Calculations on Na3LuSi2O7 (P63/m) with DFT (r2SCAN) yield an energy of formation of -2.90 eV per atom.
Calculations on Cl<sub>6</sub>OSW (P1, No. 1) with rev-vdW-DF2 yield an energy of formation of -0.98 eV per atom.
Calculations on As<sub>2</sub>CuLi<sub>2</sub>Sm (P3m1, No. 156) with DFT (r2SCAN) yield an energy of formation of -1.01 eV per atom.
Calculations on AuMg<sub>2</sub>Sr (Cmcm, No. 63) with DFT (r2SCAN) yield an energy of formation of -0.50 eV per atom.
Calculations on HfZr3Sb2 (P-4m2) with DFT (r2SCAN) yield an energy of formation of -0.68 eV per atom.
With DFT (r2SCAN), we obtain for SeTe<sub>2</sub>Tl<sub>2</sub> (Pnma, No. 62) an energy of formation of -0.25 eV per atom.
With DFT (PBEsol), we obtain for N<sub>3</sub>Nb<sub>4</sub> (P-3m1, No. 164) an energy of formation of -1.05 eV per atom.
Calculations on ClH (P6<sub>3</sub>/m, No. 176) with PBE+D3 yield an energy of formation of -0.58 eV per atom.
With r²SCAN+rVV10, we obtain for ordered K<sub>1.5</sub>Na<sub>0.5</sub>PO<sub>3</sub>F (P-3m1, No. 164) an energy of formation of -2.65 eV per atom.
With r²SCAN+D4, we obtain for Li3Ge4Br11 (P-1) an energy of formation of -0.94 eV per atom.
Calculations on As<sub>3</sub>Cs<sub>3</sub>Na<sub>2</sub>Sn (P-62m, No. 189) with r²SCAN+rVV10 yield an energy of formation of -0.55 eV per atom.
Calculations on TlReO4 (P-4) with DFT (r2SCAN) yield an energy of formation of -1.65 eV per atom.